Computed values

Crystal & Symmetry & Case & Method & Remark & Result \\
\hline
orthorhombic C3MoTi3 & Cmcm, orthorhombic & - & GGA-PBEsol & - & mean density of states in a window of roughly ±0.4 eV centred on E_F 0.388 states/eV per atom \\
CdMn2Br6 & P-31m & sheet, 1 layer & HSE & - & largest on-site spin moment 4.566 μB \\
monoclinic CoNiZr2 & P2_1/m, monoclinic & (010) facet, 8.0 Å thin film & HISS & doubtful: it includes the strain energy of another functional's geometry & surface energy per unit area 2.08 J/m^2 \\
La2Pd2In & P4/mbm & neutral La vacancy, 30-atom cell, from the pure elements & vdW-DF & doubtful: it includes the strain energy of another functional's geometry & energy of formation 2.64 eV \\
Au3Ag2In3 & P63/mcm & Cd substituting for Ag, 1 in 8 & r²SCAN & - & substitution energy -0.09 eV \\
tetragonal Co5Mn & P4/mmm, tetragonal & (101) facet, 11.9 Å thin film & SevenNet-0 (machine-learned potential) & - & surface energy per unit area 2.31 J/m^2 \\
SrPtAu11 & P-1 & - & r²SCAN & - & mean density of states in a window of roughly ±0.4 eV centred on E_F 0.267 states/eV per atom \\
Ba2IrZnN & P4/mmm & Cu substituting for Zn, 25% Cu & AM05 & - & mean density of states in a window of roughly ±0.4 eV centred on E_F 0.503 states/eV per atom \\
monoclinic AlAuPd4 & C2/m, monoclinic & neutral H interstitial, cell size N_atoms = 36 & r²SCAN & - & mean density of states in a window of roughly ±0.4 eV centred on E_F 0.454 states/eV per atom \\
monoclinic Cd3SSe2 & Cc, monoclinic & (010) facet, 19.1 Å thin film & HISS & - & EA 4.29 eV \\
TiCrN & P4/nmm & - & GGA-PBEsol & - & second-order elastic constant C33 528.2 GPa; second-order elastic constant C44 134.6 GPa; ν_H 0.249; longitudinal sound speed in the polycrystalline material 8.961 km s⁻¹; polycrystalline transverse sound velocity 5.179 km s⁻¹; θ_D from the mean sound velocity 791.6 K \\
monoclinic CPRu2Y & C2/c, monoclinic & substitutional La on the Y site, 1 out of 6 & GGA-PBEsol & - & mean density of states in a window of roughly ±0.4 eV centred on E_F 0.364 states/eV per atom \\